First-principles data

According to r²SCAN+rVV10, rhombohedral BiInS<sub>2</sub> (#160) has a shortest Bi–S distance of 2.76 Å and a shortest In–S distance of 2.92 Å. According to DFT-r2SCAN, LiBaMg2AlSi3O10F2 (P1) has a shortest Si–O distance of 1.57 Å, a shortest Al–O distance of 1.68 Å, a shortest Li–O distance of 1.96 Å, a shortest Mg–O distance of 1.98 Å, a shortest Mg–F distance of 2.00 Å and a shortest Ba–O distance of 2.72 Å. According to DFT-r2SCAN, rhombohedral Na<sub>6</sub>CdF<sub>12</sub> (#148) has a distance between nearest fluorine atoms of 1.99 Å, a shortest Cd–F distance of 2.13 Å and a shortest Na–F distance of 2.24 Å. At the r²SCAN+U+rVV10 level, RbCdMnBr5 (C2/c) shows a shortest Mn–Br distance of 2.50 Å, a shortest Cd–Br distance of 2.65 Å and a shortest Rb–Br distance of 3.34 Å. At the DFT-r2SCAN level, tetragonal MoNi<sub>5</sub>Cu<sub>2</sub> (#139) shows a shortest Ni–Cu distance of 2.49 Å, a shortest Mo–Ni distance of 2.50 Å and a distance between nearest nickel atoms of 2.50 Å. At the DFT-r2SCAN level, tetragonal LaNiPdSb<sub>2</sub> (#129) shows a shortest Ni–Sb distance of 2.57 Å, a shortest Pd–Sb distance of 2.63 Å and a shortest La–Ni distance of 3.31 Å. According to DFT-r2SCAN, monoclinic Y<sub>4</sub>NiSe<sub>2</sub>S (#10) has a shortest Y–Ni distance of 2.71 Å, a shortest Y–S distance of 2.79 Å and a shortest Y–Se distance of 2.89 Å. At the DFT-r2SCAN level, monoclinic La<sub>2</sub>PtAg (#11) shows a distance between nearest silver atoms of 2.92 Å and a shortest La–Pt distance of 3.02 Å. At the DFT-r2SCAN level, monoclinic EuPd<sub>2</sub>(SO<sub>4</sub>)<sub>4</sub> (#12) shows a shortest S–O distance of 1.45 Å, a shortest Pd–O distance of 1.98 Å and a shortest Eu–O distance of 2.44 Å. At the r²SCAN+rVV10 level, orthorhombic La<sub>3</sub>MnS<sub>6</sub> (#36) shows a shortest Mn–S distance of 2.26 Å and a shortest La–S distance of 2.78 Å. According to DFT-r2SCAN, orthorhombic ordered W<sub>0.5</sub>Mo<sub>0.5</sub> (#74) has a shortest W–Mo distance of 2.74 Å. At the DFT-r2SCAN level, PbGe2O6 (P-31m) shows a shortest Ge–O distance of 1.88 Å and a shortest Pb–O distance of 2.20 Å. According to DFT-r2SCAN, BaAg(SO4)2 (C2/m) has a shortest S–O distance of 1.44 Å, a shortest Ag–O distance of 2.19 Å and a shortest Ba–O distance of 2.74 Å. According to DFT-r2SCAN, orthorhombic YFeNi (#74) has a distance between nearest iron atoms of 2.49 Å, a shortest Fe–Ni distance of 2.58 Å and a shortest Y–Ni distance of 2.96 Å. According to DFT-r2SCAN, hexagonal LaCuP (#194) has a shortest Cu–P distance of 2.32 Å and a shortest La–Cu distance of 3.16 Å. At the DFT-r2SCAN level, rhombohedral MgIn<sub>12</sub>Ga<sub>7</sub> (#148) shows a distance between nearest gallium atoms of 2.68 Å, a shortest In–Ga distance of 2.85 Å and a shortest Mg–Ga distance of 3.00 Å. At the DFT-r2SCAN level, monoclinic Ca<sub>3</sub>SeO<sub>6</sub> (#14) shows a shortest Se–O distance of 1.80 Å and a shortest Ca–O distance of 2.25 Å. According to DFT-r2SCAN, MgRuP (P4/nmm) has a shortest Ru–P distance of 2.37 Å and a shortest Mg–P distance of 2.59 Å. At the DFT-r2SCAN level, Co2Ni (Pnma) shows a distance between nearest cobalt atoms of 2.45 Å and a distance between nearest nickel atoms of 2.45 Å. At the DFT-r2SCAN level, tetragonal Nb<sub>7</sub>Mo (#139) shows a shortest Nb–Mo distance of 2.82 Å and a distance between nearest niobium atoms of 2.82 Å. At the r²SCAN+U level, tetragonal Rb<sub>4</sub>YNp<sub>3</sub>O<sub>12</sub> (#139) shows a shortest Np–O distance of 1.98 Å, a shortest Y–O distance of 2.29 Å and a shortest Rb–O distance of 3.04 Å. At the DFT-r2SCAN level, monoclinic Bi<sub>5</sub>O<sub>2</sub>S<sub>5</sub> (#12) shows a shortest Bi–O distance of 2.34 Å and a shortest Bi–S distance of 2.65 Å. At the DFT-r2SCAN level, hexagonal HoRh<sub>3</sub>B<sub>2</sub> (#191) shows a shortest Rh–B distance of 2.20 Å and a shortest Ho–B distance of 3.10 Å. According to DFT-r2SCAN, α-MgPd<sub>3</sub> has a shortest Mg–Pd distance of 2.76 Å and a distance between nearest palladium atoms of 2.78 Å.